DFT results

Compound, System, Theory, Remark, Result
a-SiO2 at a surface coverage of 4.1 OH/nm², "reaction O-H* + O-InCl2* → (O)2InCl* + HCl (later ligand exchange; following O-H* + InCl3 → O-InCl2* + HCl; the grafted In is bonded to one O and one OH of the surface), 1.45 nm² cell", r2SCAN+rVV10, may be largely strain; one patch of a glass that a learned potential made, "highest occupied level of the slab relative to the vacuum level after the reaction and removal of any gaseous product -8.18 eV; slab LUMO energy relative to vacuum after the reaction step (any gaseous product removed) -3.41 eV; Δμ_z per cell (z outward, surface after the step minus surface before, any gaseous product removed) -0.01 e Å"
slab of Ge(111) whose top-layer atoms are each capped with one H, "etch step (*Ge)Ge(OH)3 + HCl(g) → *GeH + GeCl(OH)3(g) (HCl breaking the last Ge-Ge back bond), 1.25 nm² cell", r2SCAN+rVV10, "its k-points omit Γ, so the gap may be too wide", "HOMO level of the slab before the etch step (E_vac = 0) -4.81 eV; slab conduction band minimum (CBM) including surface states, relative to vacuum, before reaction -3.32 eV; highest occupied energy level of the slab relative to vacuum after the reaction step and removal of any gaseous product -4.69 eV"
silicon (100) surface in the 2×1 reconstruction with one hydrogen atom at each end of every dimer, "etch step (*Si)2(*SiH)SnH + H(g) → (*Si)2SnH2 + *SiH• (H• breaking the Sn-Si dimer bond, from the Sn side; Sn in place of the reacting Si atom), 1.18 nm² cell", r2SCAN+rVV10, "its k-points omit Γ, so the gap may be too wide", "HOMO level of the slab before the etch step (E_vac = 0) -5.16 eV; slab conduction band minimum (CBM) including surface states, relative to vacuum, before reaction -3.50 eV"
β-Si3N4(10-10) with 4.5 × 10¹⁴ NH2/cm² and 4.5 × 10¹⁴ NH/cm², "etch step (*N)2SiF2 + HF(g) → (*N)SiF3 + *NH (HF breaking the Si-N back bond; once the site has reacted with 1 HF), 1.32 nm² cell", r2SCAN+rVV10, -, "HOMO level of the slab before the etch step (E_vac = 0) -4.94 eV; slab conduction band minimum (CBM) including surface states, relative to vacuum, before reaction -0.83 eV; change in surface-normal dipole per cell at the TS vs. the pre-reaction surface (outward positive) -0.28 e Å"